| Formula | System | Method | Remark | EB(Ga 2p3/2) − EB(substrate Ga 2p3/2) [eV] |
|---|---|---|---|---|
| bare (010)-oriented β-Ga2O3 surface | surface Ga atom (bonded to 3 O, and to Mo of the adsorbate; level with the adsorbate-free surface's top heavy atom) beside intact adsorbed Mo(CO)6, coverage 0.73 per nm² | PBEsol ΔSCF on r²SCAN+rVV10 geometries | its lab check passed, but had no case like this; the surface is metastable, as it has a lower form | 0.78 |